Simulation summary

Q: What does PBEsol ΔSCF on r2SCAN+rVV10 geometries give for a C atom (in C8H20MoN3; bonded to N and 3 C; one of 2 alike) of the adsorbed product of the step O-Mo(NtBu)2(NMe2)* + NH3 → O-Mo(NtBu)2(NH2)* + HNMe2 (earlier: Mo(NtBu)2(NMe2)2 binds at O-H and loses NMe2 as HNMe2) on α-cristobalite SiO2(101) surface with 4.9 single silanol groups per nm² (coverage 0.61 per nm²) (remark: its lab check passed, but had no case like this; the product may have lower forms)?
A: The E_B(C 1s) (adsorbate-free surface E_vac = 0, calibrated to one experimental line) is 291.55 eV.

Q: What does RPBE ΔSCF on r2SCAN+rVV10 geometries give for a C atom (bonded to 2 H, and to 3 Ru of the surface) of intact adsorbed CH2 on clean Ru(0001) (coverage 0.99 per nm²)?
A: The E_B(C 1s) (E_F = 0, calibrated to one experimental line) is 283.60 eV.

Q: What does r2SCAN ΔSCF on r2SCAN+rVV10 geometries give for a C atom (bonded to O and Ru; one of 3 alike) of intact adsorbed tricarbonyl(1,3-cyclohexadiene)ruthenium on HfO2(-111) (monoclinic, hydroxylated, 2.3 terminal OH nm⁻² + 2.3 bridging OH nm⁻²) (coverage 0.76 per nm²) (remark: its lab check passed, but had no case like this; less sure, as electrons probably drifted into a level that the hole pulls down)?
A: The E_B(C 1s) (adsorbate-free surface E_vac = 0, calibrated to one experimental line) is 292.83 eV.